{"formula": "corundum (Al2O3)", "case": "nearest-neighbor Ge_Al–Ge_Al pair, energetically preferred configuration in each charge state", "xc": "HSE", "remark": "not checked against measurements", "lowest principal elastic dipole moment at charge 0 (positive sign: defect expands the lattice) [eV]": 16.2, "intermediate eigenvalue of the elastic dipole tensor in charge state 0 (positive for lattice expansion) [eV]": 23.3, "maximum eigenvalue of the elastic dipole tensor P_ij for q = 0 (positive = expansive) [eV]": 23.3}
{"formula": "zinc-blende GaAs", "sg": "F-43m", "case": "Mg on Ga's site next to O on As's site, in its lowest form at each charge", "xc": "r²SCAN", "minimum principal component of the elastic dipole tensor, charge state -1, Fermi level at the valence band maximum (positive for expansion) [eV]": -9.7, "intermediate principal value of the elastic dipole tensor (positive = expansive) for charge state -1, Fermi level at the VBM [eV]": -8.7, "maximum principal elastic dipole, charge -1, E_F − E_VBM = 0 (positive for expansion) [eV]": 1.2}
{"formula": "wurtzite GaN", "case": "nearest-neighbor Fe_Ga–O_N pair, energetically preferred configuration in each charge state", "xc": "HSE", "remark": "not checked against measurements", "minimum principal component of the elastic dipole tensor, charge state +1, Fermi level at the valence band maximum (positive for expansion) [eV]": -0.6, "intermediate principal value of the elastic dipole tensor (positive = expansive) for charge state +1, Fermi level at the VBM [eV]": 2.8, "maximum principal elastic dipole, charge +1, E_F − E_VBM = 0 (positive for expansion) [eV]": 3.8}
{"formula": "3C-SiC", "case": "Sc_Si, energetically preferred configuration in each charge state", "xc": "r²SCAN", "remark": "not checked against measurements", "lowest principal elastic dipole moment at charge 0 (positive sign: defect expands the lattice) [eV]": 12.9, "intermediate eigenvalue of the elastic dipole tensor in charge state 0 (positive for lattice expansion) [eV]": 13.5, "maximum eigenvalue of the elastic dipole tensor P_ij for q = 0 (positive = expansive) [eV]": 13.5}
{"formula": "alpha-quartz SiO2", "sg": "No. 154", "case": "nearest-neighbor V_O–V_Si pair, energetically preferred configuration in each charge state", "xc": "r²SCAN", "remark": "the supercell may bias an open shell's anisotropy; depends on the cell's size; not checked against measurements", "minimum principal component of the elastic dipole tensor, charge state -1, Fermi level at the valence band maximum (positive for expansion) [eV]": -26.3, "intermediate principal value of the elastic dipole tensor (positive = expansive) for charge state -1, Fermi level at the VBM [eV]": 3.8, "maximum principal elastic dipole, charge -1, E_F − E_VBM = 0 (positive for expansion) [eV]": 11.2}
{"formula": "m-HfO2", "case": "nearest-neighbor La_Hf–Si_Hf pair, energetically preferred configuration in each charge state", "xc": "HSE", "remark": "not checked against measurements", "minimum principal component of the elastic dipole tensor, charge state -1, Fermi level at the valence band maximum (positive for expansion) [eV]": 0.4, "intermediate principal value of the elastic dipole tensor (positive = expansive) for charge state -1, Fermi level at the VBM [eV]": 19.2, "maximum principal elastic dipole, charge -1, E_F − E_VBM = 0 (positive for expansion) [eV]": 22.0}
{"formula": "ordered Hf0.5Zr0.5O2", "sg": "No. 7", "case": "nearest-neighbor Y_Hf–Y_Zr pair, chemically ordered alloy, most stable configuration at every charge state", "xc": "DD-r2SCAN", "remark": "not checked against measurements", "lowest principal elastic dipole moment at charge 0 (positive sign: defect expands the lattice) [eV]": 14.8, "intermediate eigenvalue of the elastic dipole tensor in charge state 0 (positive for lattice expansion) [eV]": 29.3, "maximum eigenvalue of the elastic dipole tensor P_ij for q = 0 (positive = expansive) [eV]": 32.5}
{"formula": "MgO", "sg": "No. 225", "case": "nearest-neighbor N_O–Ti_Mg pair, energetically preferred configuration in each charge state", "xc": "r²SCAN", "remark": "the supercell may bias an open shell's anisotropy; not checked against measurements", "lowest principal elastic dipole moment at charge 0 (positive sign: defect expands the lattice) [eV]": 2.9, "intermediate eigenvalue of the elastic dipole tensor in charge state 0 (positive for lattice expansion) [eV]": 4.9, "maximum eigenvalue of the elastic dipole tensor P_ij for q = 0 (positive = expansive) [eV]": 4.9}
{"formula": "w-AlN", "case": "nearest-neighbor Zr_Al–Zr_Al pair, energetically preferred configuration in each charge state", "xc": "DD-r2SCAN", "remark": "not checked against measurements", "minimum principal component of the elastic dipole tensor, charge state -1, Fermi level at the valence band maximum (positive for expansion) [eV]": 6.7, "intermediate principal value of the elastic dipole tensor (positive = expansive) for charge state -1, Fermi level at the VBM [eV]": 36.4, "maximum principal elastic dipole, charge -1, E_F − E_VBM = 0 (positive for expansion) [eV]": 40.7}
{"formula": "monoclinic Ga2O3", "case": "nearest-neighbor S_O–Zn_Ga pair, energetically preferred configuration in each charge state", "xc": "HSE", "remark": "not checked against measurements", "minimum principal component of the elastic dipole tensor, charge state +1, Fermi level at the valence band maximum (positive for expansion) [eV]": 6.4, "intermediate principal value of the elastic dipole tensor (positive = expansive) for charge state +1, Fermi level at the VBM [eV]": 17.8, "maximum principal elastic dipole, charge +1, E_F − E_VBM = 0 (positive for expansion) [eV]": 21.5}
{"formula": "Si2N2O", "sg": "No. 36", "case": "nearest-neighbor C_N–N_O pair, energetically preferred configuration in each charge state", "xc": "r²SCAN", "remark": "the supercell may bias an open shell's anisotropy; not checked against measurements", "minimum principal component of the elastic dipole tensor, charge state -1, Fermi level at the valence band maximum (positive for expansion) [eV]": 5.9, "intermediate principal value of the elastic dipole tensor (positive = expansive) for charge state -1, Fermi level at the VBM [eV]": 9.1, "maximum principal elastic dipole, charge -1, E_F − E_VBM = 0 (positive for expansion) [eV]": 11.1}